{"compound": "platinum", "space_group": "Fm-3m, no. 225", "method": "SevenNet-0 (machine-learned potential)", "bulk modulus [GPa]": 251, "lab value": "bulk modulus 279 GPa"}
{"compound": "MnCoAs4", "space_group": "P2/m, no. 10", "system": "under biaxial strain of -1% in the (001) plane", "method": "LDA", "density of states within about 0.2 eV of the Fermi level [states/eV per atom]": 0.469, "spin polarisation near the Fermi level [%]": -51.72, "largest spin moment on one atom [μB]": 0.556}
{"compound": "Li2BiNbS6", "space_group": "R-3", "method": "PET-OMat-S (machine-learned potential)", "formation energy [eV/atom]": -0.5}
{"compound": "ordered CdS0.75Se0.25", "space_group": "Cm, no. 8", "system": "under biaxial strain of -1.5% in the (001) plane", "method": "HSE06@PBE", "computed band gap [eV]": 1.7}
{"compound": "HfSnS2Se2", "system": "2D form, uniaxial ΔL/L0 = -2% along the in-plane direction orthogonal to a shortest lattice vector", "method": "HSE06", "remark": "doubtful", "electron affinity [eV]": 6.0}
{"compound": "Mn6ZnGeC2", "space_group": "P4/mmm, no. 123", "method": "r2SCAN", "remark": "doubtful: it includes the strain energy of another functional's geometry", "formation energy [eV/atom]": 0.0}
{"compound": "ordered Sn0.25Si0.25Ge0.5", "space_group": "Fmm2, no. 42", "method": "PBEsol", "longest distance from Si to its first shell of neighbours [Å]": 2.563}
{"compound": "BiCrO3", "space_group": "R32", "system": "-1% uniaxial strain along [0001]", "method": "PET-OMat-S (machine-learned potential)", "lowest optical phonon at the zone centre (negative if imaginary) [cm⁻¹]": 105.0}
{"compound": "ordered Hf0.25Zr0.75O2", "space_group": "P-4m2, no. 115", "system": "-2.4% uniaxial strain parallel to [001]", "method": "PBEsol", "volume [Å³/atom]": 11}
{"compound": "niobium dioxide", "space_group": "P4_2/mnm, no. 136", "system": "constrained to the VO2 lattice", "method": "PBEsol", "mean distance to the nearest neighbour [Å]": 1.868, "mean distance from the Nb site to its 6 nearest neighbours [Å]": 1.915}
{"compound": "NbSe2F", "space_group": "P2_12_12_1, no. 19", "method": "PBEsol", "density [g/cm³]": 4.688, "mean distance to the nearest neighbour [Å]": 2.134, "lattice constant a [Å]": 5.500, "lattice constant b [Å]": 6.751, "lattice constant c [Å]": 10.30, "shortest distance from Nb to another atom [Å]": 1.872}
{"compound": "Zr6AlSb", "space_group": "C2/m, no. 12", "system": "under biaxial strain of +2% in the (001) plane", "method": "PBE", "computed band gap [eV]": 0.0}
{"compound": "CdCoF4", "space_group": "Cmmm, no. 65", "method": "SevenNet-0 (machine-learned potential)", "volume [Å³/atom]": 14}
{"compound": "ordered InP0.5As0.5", "space_group": "Pmm2, no. 25", "method": "PBEsol", "volume [Å³/atom]": 27}
{"compound": "Cd3Zn2Se4Te", "space_group": "Cm", "method": "TPSS", "computed band gap [eV]": 0.8}
{"compound": "Ag2ThN2", "space_group": "P-3, no. 147", "system": "at p = 6 GPa", "method": "mBJ", "mean electron effective mass [m_e]": 0.54}